Compound & Symmetry & Method & Result \\
\hline
Ba₂TaVS₆ & C2/m, No. 12 & r2SCAN & mean atoms-in-molecules (AIM) basin volume for Ba 26.1 Å^3; mean atoms-in-molecules (AIM) basin volume for Ta 11.7 Å^3; mean atoms-in-molecules (AIM) basin volume for V 9.4 Å^3; mean atoms-in-molecules (AIM) basin volume for S 26.3 Å^3 \\
Hg4SeS3 & Pmn21 & r2SCAN+rVV10 & mean atoms-in-molecules (AIM) basin volume for Hg 25.7 Å^3; mean atoms-in-molecules (AIM) basin volume for Se 30.2 Å^3; mean atoms-in-molecules (AIM) basin volume for S 26.2 Å^3 \\
MnNpSe₃ & Cmcm, No. 63 & r2SCAN & mean atoms-in-molecules (AIM) basin volume for Mn 12.1 Å^3; mean atoms-in-molecules (AIM) basin volume for Np 20.2 Å^3; mean atoms-in-molecules (AIM) basin volume for Se 27.6 Å^3 \\
K₂BaPbF₆ & P2₁/c, No. 14 & r2SCAN & mean atoms-in-molecules (AIM) basin volume for K 20.7 Å^3; mean atoms-in-molecules (AIM) basin volume for Ba 25.8 Å^3; mean atoms-in-molecules (AIM) basin volume for Pb 22.6 Å^3; mean atoms-in-molecules (AIM) basin volume for F 19.0 Å^3 \\
Pa₂GeS₆ & Pnnm, No. 58 & r2SCAN+rVV10 & mean atoms-in-molecules (AIM) basin volume for Pa 19.1 Å^3; mean atoms-in-molecules (AIM) basin volume for Ge 15.7 Å^3; mean atoms-in-molecules (AIM) basin volume for S 29.1 Å^3 \\
Rb₂AgCl₃ & Pnma, No. 62 & r2SCAN+rVV10 & mean atoms-in-molecules (AIM) basin volume for Rb 26.9 Å^3; mean atoms-in-molecules (AIM) basin volume for Ag 22.6 Å^3; mean atoms-in-molecules (AIM) basin volume for Cl 32.9 Å^3 \\
C₁₂H₆Cl₄ & C2/c, No. 15 & r2SCAN+rVV10 & mean atoms-in-molecules (AIM) basin volume for C 10.2 Å^3; mean atoms-in-molecules (AIM) basin volume for H 6.3 Å^3; mean atoms-in-molecules (AIM) basin volume for Cl 29.4 Å^3 \\
La₅Ag₂N₂ & Ima2, No. 46 & r2SCAN+rVV10 & mean atoms-in-molecules (AIM) basin volume for La 25.9 Å^3; mean atoms-in-molecules (AIM) basin volume for Ag 39.6 Å^3; mean atoms-in-molecules (AIM) basin volume for N 17.6 Å^3 \\
HfTiN₂ & P6₃/mmc, No. 194 & r2SCAN & mean atoms-in-molecules (AIM) basin volume for Hf 10.1 Å^3; mean atoms-in-molecules (AIM) basin volume for Ti 9.4 Å^3; mean atoms-in-molecules (AIM) basin volume for N 11.6 Å^3 \\
Y₂RhAu & Amm2, No. 38 & r2SCAN & mean atoms-in-molecules (AIM) basin volume for Y 15.8 Å^3; mean atoms-in-molecules (AIM) basin volume for Rh 28.5 Å^3; mean atoms-in-molecules (AIM) basin volume for Au 29.5 Å^3 \\
Cs2PdI2Cl2 & Pmm2 & r2SCAN+rVV10 & mean atoms-in-molecules (AIM) basin volume for Cs 38.2 Å^3; mean atoms-in-molecules (AIM) basin volume for Pd 25.7 Å^3; mean atoms-in-molecules (AIM) basin volume for I 49.1 Å^3; mean atoms-in-molecules (AIM) basin volume for Cl 32.7 Å^3 \\
CaMgSn2Se4 & P2/m & r2SCAN+rVV10 & mean atoms-in-molecules (AIM) basin volume for Ca 13.6 Å^3; mean atoms-in-molecules (AIM) basin volume for Mg 6.8 Å^3; mean atoms-in-molecules (AIM) basin volume for Sn 23.3 Å^3; mean atoms-in-molecules (AIM) basin volume for Se 34.0 Å^3 \\
Tl₃LaSb₂Te₆ & C2/m, No. 12 & r2SCAN+rVV10 & mean atoms-in-molecules (AIM) basin volume for Tl 32.0 Å^3; mean atoms-in-molecules (AIM) basin volume for La 24.0 Å^3; mean atoms-in-molecules (AIM) basin volume for Sb 25.7 Å^3; mean atoms-in-molecules (AIM) basin volume for Te 41.0 Å^3 \\
Na₆CdO₄ & P4₂/nmc, No. 137 & r2SCAN & mean atoms-in-molecules (AIM) basin volume for Na 9.0 Å^3; mean atoms-in-molecules (AIM) basin volume for Cd 21.3 Å^3; mean atoms-in-molecules (AIM) basin volume for O 20.6 Å^3 \\
Ba7Zr(BO3)6 & R-3 & r2SCAN & mean atoms-in-molecules (AIM) basin volume for Ba 24.3 Å^3; mean atoms-in-molecules (AIM) basin volume for Zr 10.0 Å^3; mean atoms-in-molecules (AIM) basin volume for B 1.7 Å^3; mean atoms-in-molecules (AIM) basin volume for O 16.3 Å^3 \\
Ni₄Ir₂GaSi & P-4m2, No. 115 & r2SCAN & mean atoms-in-molecules (AIM) basin volume for Ni 10.3 Å^3; mean atoms-in-molecules (AIM) basin volume for Ir 17.6 Å^3; mean atoms-in-molecules (AIM) basin volume for Ga 10.8 Å^3; mean atoms-in-molecules (AIM) basin volume for Si 9.1 Å^3 \\
Tl₂Mg₂US₆ & C2/m, No. 12 & r2SCAN+rVV10 & mean atoms-in-molecules (AIM) basin volume for Tl 29.9 Å^3; mean atoms-in-molecules (AIM) basin volume for Mg 5.8 Å^3; mean atoms-in-molecules (AIM) basin volume for U 17.1 Å^3; mean atoms-in-molecules (AIM) basin volume for S 29.7 Å^3 \\
Na₂USiO₆ & I4₁/acd, No. 142 & r2SCAN & mean atoms-in-molecules (AIM) basin volume for Na 9.3 Å^3; mean atoms-in-molecules (AIM) basin volume for U 14.4 Å^3; mean atoms-in-molecules (AIM) basin volume for Si 2.9 Å^3; mean atoms-in-molecules (AIM) basin volume for O 17.2 Å^3 \\
V₁₂RhSn₃ & Pmmm, No. 47 & r2SCAN & mean atoms-in-molecules (AIM) basin volume for V 12.5 Å^3; mean atoms-in-molecules (AIM) basin volume for Rh 21.1 Å^3; mean atoms-in-molecules (AIM) basin volume for Sn 22.2 Å^3 \\
hafnium indium carbide MAX phase & P6₃/mmc, No. 194 & r2SCAN & mean atoms-in-molecules (AIM) basin volume for Hf 14.2 Å^3; mean atoms-in-molecules (AIM) basin volume for In 27.6 Å^3; mean atoms-in-molecules (AIM) basin volume for C 14.2 Å^3 \\
HfTaW₁₄ & Cmmm, No. 65 & r2SCAN & mean atoms-in-molecules (AIM) basin volume for Hf 12.4 Å^3; mean atoms-in-molecules (AIM) basin volume for Ta 14.3 Å^3; mean atoms-in-molecules (AIM) basin volume for W 16.6 Å^3 \\
Ti₂TaPtN & P4/mmm, No. 123 & r2SCAN & mean atoms-in-molecules (AIM) basin volume for Ti 9.6 Å^3; mean atoms-in-molecules (AIM) basin volume for Ta 13.9 Å^3; mean atoms-in-molecules (AIM) basin volume for Pt 26.6 Å^3; mean atoms-in-molecules (AIM) basin volume for N 10.2 Å^3 \\
ZrMn₂Al₁₀ & Cmcm, No. 63 & r2SCAN & mean atoms-in-molecules (AIM) basin volume for Zr 16.5 Å^3; mean atoms-in-molecules (AIM) basin volume for Mn 24.4 Å^3; mean atoms-in-molecules (AIM) basin volume for Al 13.6 Å^3 \\
Ni12Al3Sb & P4/mmm & r2SCAN & mean atoms-in-molecules (AIM) basin volume for Ni 12.6 Å^3; mean atoms-in-molecules (AIM) basin volume for Al 5.1 Å^3; mean atoms-in-molecules (AIM) basin volume for Sb 15.6 Å^3 \\